Simulation summary

Crystal & Space group & System & Theory & Remark & Result \\
\hline
unfunctionalized GaN(10-10) & - & ordered monolayer of the carboxylic acid C7H6O2 (R-COOH → RCOO* + H*, R = phenyl, H* on a surface anion), packing density 3.04 molecules/nm², 1 per supercell & r²SCAN+rVV10 on rev-vdW-DF2 geometries & this kind of calculation missed its lab check; such changes were mostly too negative & change in work function on coating (the step in the vacuum level, with no band bending) -1.40 eV \\
ligand-exchange pathway from ReF$_6$ + Al(CH$_3$)$_2$Cl to ReClF$_5$ + Al(CH$_3$)$_2$F in the gas phase & - & - & ωB97M-V//ωB97X-D3(BJ) & not checked against measurements; strong spin-orbit coupling is left out & transition-state enthalpy at 298 K (relative to the separated reactants, doublet path, step 2 of 2) -12.9 kJ/mol \\
monoclinic HfO2 & P21/c & Ta on Hf's site next to Y on Hf's site, charge +1, spin 1/2, about C1 symmetry, nucleus: O with 3 Hf at 2.06 to 2.17 Å, 2.6 Å from the atom with the most spin & r²SCAN on HSE06 geometries & - & quadrupole coupling eQVzz/h of ¹⁷O -1.90 MHz; net spin on the atom (in its Voronoi cell) 0.126 electrons \\
low quartz (SiO$_2$) & - & S–C defect pair (SO–CSi), charge -1, spin 1/2, about C1 symmetry, nucleus: O with 1 C at 1.36 Å and 1 Si at 1.63 Å, 1.36 Å from the atom with the most spin & DD-PBE0 on HSE06 geometries & a lower, rearranged state exists & isotropic ¹⁷O hyperfine coupling a -13.4 MHz; axial ¹⁷O hyperfine coupling b (A∥ = a + 2b) -17.6 MHz; quadrupole coupling eQVzz/h of ¹⁷O -9.35 MHz; net spin on the atom (in its Voronoi cell) 0.087 electrons \\
(110) ZnF$_2$ with one additional ZnF$_2$ unit & - & ligand transfer F* + SiCl4 → Cl* + SiFCl3, which hands Cl to the added Zn atom (originally bonded to 5 F), 1.65 nm² surface cell & r²SCAN+rVV10 & not checked against measurements & adsorption energy before reaction (negative if bound) -0.81 eV; reaction energy (from the separated reactants to the adsorbed products, before desorption) -1.39 eV; reaction energy (from the separated reactants to the separated products, in the surface's lowest form found) -0.95 eV \\
Si$_3$N$_4$/Al$_{0.25}$Ga$_{0.75}$N system (polar Al$_{0.25}$Ga$_{0.75}$N orientations) & - & N atom (bonded to 2 Al at 1.83 to 1.84 Å and 2 Ga at 1.91 to 2.20 Å; 2.5 Å from the defect's centre; 1.5 Å into the Al0.25Ga0.75N from the interface at the N face (000-1) of Al0.25Ga0.75N) at an N vacancy (charge -1; 3.3 Å into the Al0.25Ga0.75N from the interface at the N face (000-1) of Al0.25Ga0.75N) in a stack & r²SCAN ΔSCF on HSE06 geometries & atoms' shifts narrowly missed their lab check; one small model of the interface & core-level N 1s binding-energy shift (relative to the mean line inside the Al0.25Ga0.75N without the defect) -1.37 eV \\
MgF$_2$(110) slab & - & top Mg atom (originally bonded to 5 F) carrying 1 NH2 (the surface has 1 F fewer), 1.58 nm² surface cell & r²SCAN+rVV10 & a state may be metastable & Bader charge of the Mg atom 1.79 e; total Bader charge of the ligands -0.83 e; outward displacement of the Mg atom 0.14 Å; length of the Mg atom's shortest bond to the surface 2.02 Å; number of the Mg atom's remaining bonds to the surface 5 \\
Mo(110) (clean) & - & band of the W-F stretch of F bonded to W (one mode per cell) at the reacting site after the step WF4* → WF3* + F* (earlier: WF6 dissociates at its bond to F, then the fragment gives F to the face), cell area 1.1 nm² & r²SCAN+rVV10 & the product may have lower forms & mean length of the stretching bonds 1.897 Å; Cartesian force constant between the bond's two atoms (along the bond) 23.0 eV/Å² \\
SiC (polytype 3C, space group F-43m, dopant Ti, Si-site dopant occupancy 3.12%, concentration 1.5×10²¹ cm⁻³) & - & without spin-orbit coupling, periodic arrangement of neutral dopant atoms, undoped bulk r2SCAN cell dimensions & TASK on r²SCAN geometries & not checked against measurements & shift of the valence band edge on doping (aligned at the host's cores) -0.106 eV; spectral weight kept by the valence band edge 97 %; share of the valence band edge on Ti 2.5 %; shift of the conduction band edge on doping (aligned at the host's cores) 0.002 eV; spectral weight kept by the conduction band edge 91 %; share of the conduction band edge on Ti 7.0 % \\
Ir(111) (clean surface) & - & C atom (bonded to 3 H and N; one of 4 alike) of intact adsorbed SiMe2(NMe2)2, θ = 0.98 nm⁻² & PBEsol ΔSCF on r²SCAN+rVV10 geometries & not checked against measurements & core-level C 1s binding-energy shift (relative to C bonded to 3 H and N in gaseous SiMe2(NMe2)2, after adding the adsorbate-free surface's work function) 0.06 eV \\
RuF5 adsorbed on Ru(0001) precovered with 5.9 CH3 per nm² & - & 1.02 nm² cell & r²SCAN+rVV10//rev-vdW-DF2 & the same calculation in rev-vdW-DF2 missed its lab check on clean surfaces & adsorption energy (negative if bound) -4.69 eV; change in adsorption energy from the clean surface (positive if weaker) 0.22 eV \\
gas-phase formation of Mo(NH$_2$NH)Br$_3$ and HBr from MoBr$_4$ and N$_2$H$_4$ by protonolysis & - & - & transition-state theory with Eckart tunneling on r²SCAN-D4//ωB97X-D3(BJ) & the same calculation in ωB97M-V missed its lab check on rates; overstated, as the saddle lies below the reactants & log10 of the rate constant in cm³ molecule⁻¹ s⁻¹ (100 °C, high-pressure limit) -12.9; log10 of the rate constant in cm³ molecule⁻¹ s⁻¹ (200 °C, high-pressure limit) -13.1; log10 of the rate constant in cm³ molecule⁻¹ s⁻¹ (300 °C, high-pressure limit) -13.1; log10 of the rate constant in cm³ molecule⁻¹ s⁻¹ (400 °C, high-pressure limit) -13.2 \\
the gas-phase protolysis IrF6 + (CH3)2NNH2 → Ir(CH3N(CH3)NH)F5 + HF & - & - & PBE0-D3(BJ)//ωB97X-D3(BJ) & the same calculation in ωB97M-V missed its lab check on activation energies; strong spin-orbit coupling is left out & activation enthalpy at 298 K (from separated reactants, doublet path) 15.0 kJ/mol \\
β-Ga$_2$O$_3$ & - & H–N defect pair (H$_{\mathrm{i}}$–N$_{\mathrm{O}}$), 3-fold Ga-coordinated O site, mean distance 1.87 Å, total magnetic moment 1 μB for q = +1 and 0 μB for q = 0, metastable configuration for q = +1 & DFT-HSE06 & one charge is never the lowest (negative U); from an extrapolated curve; such values missed their lab check & relaxation energy (charge +1, from the geometry of charge 0) 0.90 eV; Huang Rhys factor (charge +1, from the geometry of charge 0) 26 \\
polar orthorhombic (Pca21) ZrO2 with Be on 3.12% of the cation sites and compensating vacancies on 1.56% of the O sites & - & (001) film at -2% biaxial strain, one quasi-random Zr31BeO63 cell, uniform polarization reversal with the polar and spacer layers swapping roles & HSE06 on r²SCAN+rVV10 geometries & - & theoretical band gap (at the transition state) 5.52 eV \\
gaseous Al2Cu2(OiPr)10 & - & from the P21/c crystal, 2 f.u. per primitive cell, disorder replaced by an ordered model & rev-vdW-DF2 & - & dipole moment 1.02 D; mean Al-O bond length 1.769 Å; mean Cu-O bond length 1.960 Å; mean bridged Cu-Cu distance 2.962 Å \\
amorphous In-Zn oxide (In:Zn = 1:3) & - & O atom (neighbours Zn at 1.90 Å (which has 4 O), Zn at 1.94 Å (4 O), Zn at 1.98 Å (4 O), Zn at 2.25 Å (5 O); 2.56 Å from the defect) at interstitial H (charge -1; as H on metal; nearest metals In at 1.8 Å, Zn at 2.5 Å, Zn at 2.6 Å, Zn at 2.7 Å and Zn at 3.2 Å) & r²SCAN ΔSCF & not checked against measurements; a learned potential made the glass; usually not the lowest form at this charge; without the cell's charged background, about 0.2 eV higher per unit of positive charge & core-level O 1s binding-energy shift (relative to its element's mean in the defect-free film) -0.66 eV \\
the gas-phase ligand exchange AlH(CH3)2 + BBr3 → AlH(CH3)Br + BBr2CH3 & - & - & transition-state theory with Eckart tunneling on r²SCAN-D4//ωB97X-D3(BJ) & not checked against measurements; overstated, as the saddle lies below the reactants & log10 of the rate constant in cm³ molecule⁻¹ s⁻¹ (100 °C, high-pressure limit) -15.8; log10 of the rate constant in cm³ molecule⁻¹ s⁻¹ (200 °C, high-pressure limit) -15.6; log10 of the rate constant in cm³ molecule⁻¹ s⁻¹ (300 °C, high-pressure limit) -15.4; log10 of the rate constant in cm³ molecule⁻¹ s⁻¹ (400 °C, high-pressure limit) -15.3 \\
GaAs & #216 & Ga-site Au at the Ga core of the 90° Lomer dislocation, Burgers vector 1/2⟨110⟩, line along ⟨110⟩, glide plane (001), core structure: 5/7 ring, one defect per 16.0 Å of line & DFT-r2SCAN & not checked against measurements; includes the potential of a charged line, which depends on the cell; the crystal between the cell's cores is strongly sheared & transition level above the bulk valence band (+1/0, at the core) 0.32 eV \\
the aqueous equilibrium [La(C3H2O4)(H2O)8]⁺ + C3H2O4²⁻ ⇌ [La(C3H2O4)2(H2O)7]⁻ + H2O & - & ligand, in any protonation state: malonate & ωB97M-V/C-PCM//B3LYP-D4 with no outer waters & the same calculation in ωB97M-V/SMD missed its lab check & log10 of the binding constant at 25 °C 16.7 \\
interstitial H in amorphous In-Sn-Zn oxide (In:Sn:Zn = 3:1:2) & - & mean over O sites bonded to 1 In + 2 Sn + 1 Zn & DFT-r2SCAN & a learned potential made the glass; not checked against measurements & energy relative to the average O site (charge +1) 0.43 eV \\
surface reaction Al(CH$_3$CH(CH$_2$)CH$_3$)F(ads) → Al(CH$_3$CH(CH$_2$)CH$_3$)(ads) + F(ads) on Ni$_2$Al$_3$(10-11) with Al termination & - & - & r²SCAN+rVV10//rev-vdW-DF2 & the same calculation in rev-vdW-DF2 missed its lab check & activation barrier from the adsorbed reactant 0.54 eV \\
Mo3Si & Pm-3n & Ar trapped at a vacancy of Si & r²SCAN+rVV10 on rescaled r²SCAN geometries & not checked against measurements; the small cell strains the interstitial, raising its energy & log10 of the vacancies per host atom needed to trap half of the Ar (100 °C) -94.5; log10 of the vacancies per host atom needed to trap half of the Ar (400 °C) -53.0; log10 of the vacancies per host atom needed to trap half of the Ar (800 °C) -33.8 \\
β-Si3N4 & P63/m & Hf on Si's site next to a vacancy of N, charge 0, spin 1/2, on the N site with 3 Si at a mean 1.73 Å, about Cs symmetry, nucleus: N with 3 Si at 1.72 to 1.75 Å, 3.52 Å from the atom with the most spin, mean of 2 alike & r²SCAN on HSE06 geometries & - & quadrupole coupling eQVzz/h of ¹⁴N -2.16 MHz; net spin on the atom (in its Voronoi cell) 0.043 electrons \\